{"compound": "the reaction H2O* → OH* + H* on Ru(0001) precovered with 0.6 cymene per nm²", "system": "1.59 nm² cell, cymene: p-cymene", "method": "harmonic transition-state theory on RPBE//rev-vdW-DF2", "remark": "any barrier to entering the layer is left out", "log10 of the reactive sticking probability at 300 °C, assuming no blocking by the layer": -7.3}
{"compound": "Mo((CH₃)₃CN)2Cl₂(ads) → Mo((CH₃)₃CN)2Cl(ads) + Cl(ads) on the Mo(110) surface precovered with 24.0 B atoms per nm²", "system": "simulation cell of 1.75 nm² in the surface plane", "method": "harmonic transition-state theory on r²SCAN+rVV10//rev-vdW-DF2", "remark": "the same calculation in rev-vdW-DF2 missed its lab check on clean surfaces' barriers; the barrier may be far too high, as the path may not begin at the reactant's lowest pose; the search may have missed a lower arrangement of the layer; no saddle was found on the path; may be too fast, as any rise to the separated fragments isn't counted", "log10 of the reactive sticking coefficient at 300 °C": 0.0}
{"compound": "reaction Ir(EtCp)(CO)2* → Ir(cyclo[C(CHCH3)CHCHCHCH])(CO)2* + H* on Ir(111) precovered with 7.4 O per nm²", "system": "simulation cell of 1.61 nm² in the surface plane", "method": "harmonic transition-state theory on RPBE//rev-vdW-DF2", "remark": "may be too fast, as any rise to the separated fragments isn't counted", "log10 of the reactive sticking probability at 300 °C, assuming no blocking by the layer": -23.1}
{"compound": "dissociation of surface-bound SiCl₃N(C(CH₃)(NCH₃))(CH₃) into surface-bound SiCl₂N(C(CH₃)(NCH₃))(CH₃) and Cl on Ni/Si-terminated NiSi(010) (axes b < a < c)", "method": "harmonic transition-state theory on RPBE//rev-vdW-DF2", "remark": "may include a sideways shift of the top layer, which this method favours; the saddle is mainly another motion than the bond's breaking", "log10 of the reactive sticking coefficient at 300 °C": -16.6}
{"compound": "SiH₃CH₃* → SiH₂CH₃* + H* step on Si-terminated Mo₃Si(110) at a CH₃ precoverage of 7.4 nm⁻²", "system": "simulation cell of 1.35 nm² in the surface plane", "method": "harmonic transition-state theory on r²SCAN+rVV10//rev-vdW-DF2", "remark": "the same calculation in rev-vdW-DF2 missed its lab check on clean surfaces' barriers; the layer has a lower arrangement that the search missed; the layer rearranges into a higher form than its reference, and a lower one may exist; any barrier to entering the layer is left out", "log10 of the reactive sticking probability at 300 °C, assuming no blocking by the layer": -2.8}
{"compound": "the reaction SiHCl3* → SiHCl2* + Cl* on Si-terminated PtSi(011) (axes b < a < c) precovered with 5.1 F per nm²", "system": "1.58 nm² cell", "method": "harmonic transition-state theory on RPBE//rev-vdW-DF2", "log10 of the reactive sticking probability at 300 °C, assuming no blocking by the layer": -29.9}
{"compound": "SiHCl₃* dissociation to SiHCl₂* + Cl* over F-precovered (13.2 nm⁻²), Si-terminated C54-TiSi₂(111)", "system": "simulation cell of 1.36 nm² in the surface plane", "method": "harmonic transition-state theory on RPBE//rev-vdW-DF2", "remark": "the surface itself rearranges; counts from the reactant's rearranged layer; the search may have missed a lower arrangement of the layer; may include a further rebuilding of the surface; the layer is metastable; may be too fast, as any rise to the separated fragments isn't counted; further bonds break past the saddle", "log10 of the reactive sticking probability at 300 °C, assuming no blocking by the layer": -33.8}
{"compound": "dissociation of adsorbed CoCl₂ into adsorbed CoCl and adsorbed Cl on the Si-terminated (111) surface of CoSi₂ precovered with 9.0 Cl per nm²", "system": "simulation cell of 1.12 nm² in the surface plane", "method": "harmonic transition-state theory on optB88-vdW//rev-vdW-DF2", "remark": "the same calculation in rev-vdW-DF2 missed its lab check on clean surfaces' barriers; the saddle has no imaginary mode on a rigid slab; the surface itself rearranges; the layer rearranges into a higher form than its reference, and a lower one may exist; may include a further rebuilding of the surface; any barrier to entering the layer is left out; the saddle is mainly another motion than the bond's breaking", "log10 of the reactive sticking probability at 300 °C, assuming no blocking by the layer": -4.1}
{"compound": "adsorbed Ni(CH₂CHCH₂)₂ splitting into adsorbed Ni(CH₂CHCH₂) and adsorbed CH₂CHCH₂ on the Si-terminated (111) facet of NiSi₂, precovered with 2.6 N(CH₃)₂ nm⁻²", "system": "simulation cell of 1.15 nm² in the surface plane", "method": "harmonic transition-state theory on RPBE//rev-vdW-DF2", "remark": "may be too fast, as any rise to the separated fragments isn't counted", "log10 of the reactive sticking probability at 300 °C, assuming no blocking by the layer": -10.0}
{"compound": "formation of Co(CH₂CHCH)(CO)₃* and H* from Co(CH₂CHCH₂)(CO)₃* on the Co/Si-terminated CoSi(100) slab with N(CH₃)₂ preadsorbed at a surface density of 2.6 nm⁻²", "system": "simulation cell of 1.56 nm² in the surface plane", "method": "harmonic transition-state theory on RPBE//rev-vdW-DF2", "remark": "may be too fast, as any rise to the separated fragments isn't counted", "log10 of the reactive sticking probability at 300 °C, assuming no blocking by the layer": -14.2}
{"compound": "the reaction Rh(acac)(CO)2* → Rh(acac)(CO)* + CO* on Rh(111) precovered with 6.4 CH3 per nm²", "system": "1.57 nm² cell, acac: acetylacetonate", "method": "harmonic transition-state theory on RPBE//rev-vdW-DF2", "remark": "any barrier to entering the layer is left out; may be too fast, as any rise to the separated fragments isn't counted", "log10 of the reactive sticking probability at 300 °C, assuming no blocking by the layer": -6.1}
{"compound": "Al(CH₃CH(CH₂)CH₃)3* → Al(CH₃CH(CH₂)CH₃)2* + CH₃CH(CH₂)CH₃* on the mixed Al/Sc-terminated (111) surface of Al₃Sc with 6.9 Cl/nm² preadsorbed", "system": "simulation cell of 2.03 nm² in the surface plane", "method": "harmonic transition-state theory on optB88-vdW//rev-vdW-DF2", "remark": "the same calculation in rev-vdW-DF2 missed its lab check on clean surfaces' barriers; the layer rearranges into a higher form than its reference, and a lower one may exist; any barrier to entering the layer is left out; may be too fast, as any rise to the separated fragments isn't counted", "log10 of the reactive sticking probability at 300 °C, assuming no blocking by the layer": -3.5}